Computed values

According to r2SCAN+rVV10, a short-circuited Mo(110)/wurtzite Al$_{0.67}$Sc$_{0.33}$N(0001)/Mo(110) capacitor (8 cation planes thick, ordered alloy with zigzag chains of the rarer cation, bcc Mo strained to fit the film, abrupt single-domain model, with W in place of the metal of the electrode's first plane at its top interface, polarized away from the top interface, at the interface that the polarization points toward) (remark: not checked against measurements) has an areal density of N(film)–Mo(electrode) contacts of 1.2 per nm², a closest N(film)···Mo(electrode) contact of 2.64 Å, a ⟨d⟩ of N(film)–Mo(electrode) contacts of 2.64 Å, an areal density of Al(film)–Mo(electrode) contacts of 14.5 per nm², a closest Al(film)···Mo(electrode) contact of 2.76 Å and a ⟨d⟩ of Al(film)–Mo(electrode) contacts of 2.91 Å.